1. the reaction hfac* → CF3C(O)CC(CF3)O* + H* on Al/Cu-terminated η2-CuAl(001) (axes b < c < a), hfac: hexafluoroacetylacetonate: r2SCAN+rVV10//rev-vdW-DF2 (remark: the same calculation in rev-vdW-DF2 missed its lab check; a much lower path may exist) activation barrier from the adsorbed reactant 1.81 eV
2. rutile SnO2 (space group P42/mnm, no. 136), cadmium-for-tin substitution (Cd_Sn), charge 0, spin 1, about D2h symmetry, nucleus: Sn with 6 O at 2.04 to 2.07 Å, 2.04 Å from the atom with the most spin, mean of 2 alike: r2SCAN on HSE06 geometries (remark: the isotropic part lacks core polarization) isotropic ¹¹⁹Sn hyperfine coupling a 142 MHz, axial ¹¹⁹Sn hyperfine coupling b (A∥ = a + 2b) 0.66 MHz